formula & space group & functional & formation energy per atom [eV per atom] & expt. \\
\hline
V$_{3}$Si$_{2}$O$_{8}$ & P2$_{1}$/c & r²SCAN & -2.73 & - \\
VCr$_{2}$C$_{2}$ & Cmc2$_{1}$ & r²SCAN & -0.18 & - \\
Li$_{6}$MgNi$_{7}$O$_{16}$ & P$\bar{1}$ & r²SCAN & -1.54 & - \\
Mn$_{3}$Ga & I4/mmm & r²SCAN & -0.16 & - \\
Ag$_{2}$I$_{3}$Cl & P$\bar{1}$ & r²SCAN+rVV10 & -0.29 & - \\
K$_{2}$Na$_{4}$Co$_{2}$O$_{5}$ & P4$_{2}$/mnm & r²SCAN+rVV10 & -1.42 & - \\
CuAuSn & I4/mmm & GGA-PBEsol & -0.12 & - \\
Ag$_{2}$GaAlO$_{4}$ & P$\bar{3}$m1 & r²SCAN & -1.79 & - \\
Mn$_{2}$CoGe & Imm2 & r²SCAN & -0.14 & - \\
NaSrNiH6 & F-43m & r²SCAN & -0.38 & - \\
delafossite LaCuO2 & R-3m & r²SCAN+U & -2.57 & - \\
CeCuIn & P$\bar{6}$2m & r²SCAN & -0.40 & - \\
Cu$_{5}$O$_{2}$(PO$_{4}$)$_{2}$ & P$\bar{1}$ & r²SCAN & -1.44 & - \\
Li$_{3}$LaS$_{3}$ & R$\bar{3}$ & r²SCAN & -1.83 & - \\
BaZrTe$_{3}$ & Pnma & r²SCAN+rVV10 & -1.48 & - \\
TaCo$_{3}$ & R$\bar{3}$m & GGA-PBEsol & -0.28 & - \\
V$_{2}$MoSnH & Ama2 & r²SCAN & -0.13 & - \\
GaTiN$_{2}$ & P4/mmm & r²SCAN & -0.90 & - \\
Ca3Al3SbSi2O14 & P321 & r²SCAN & -3.08 & - \\
LiCdAs & P4/nmm & r²SCAN & -0.45 & - \\
ScCrTeO$_{6}$ & P$\bar{3}$1c & HSE06 & -2.16 & - \\
Cd$_{2}$ZnTe$_{3}$ & Cc & r²SCAN+rVV10 & -0.52 & - \\
Ag$_{2}$HgGeSe$_{3}$S & Pmn2$_{1}$ & r²SCAN+rVV10 & -0.24 & - \\
CaTi$_{3}$O$_{7}$ & Pnma & r²SCAN+U & -3.27 & - \\
CaAl$_{2}$S$_{4}$ & Fddd & r²SCAN & -1.64 & - \\
MgTeO$_{4}$ & P2$_{1}$/c & r²SCAN & -1.77 & - \\
hexagonal CaAl$_{2}$O$_{4}$ & - & r²SCAN & -3.31 & CaAl2O4 (amorphous): formation enthalpy = -550 kcal/mol, or -3.41 eV/atom \\
Si2N3H & Cmc21 & r²SCAN & -1.09 & - \\
MgTaN2 & I41/amd & r²SCAN & -1.29 & - \\
ThMoSi2 & Pnma & r²SCAN & -0.60 & - \\
NbMoAl6 & P4/mmm & r²SCAN & -0.40 & - \\
Na$_{2}$CN$_{2}$ & C2/m & r²SCAN & -0.58 & - \\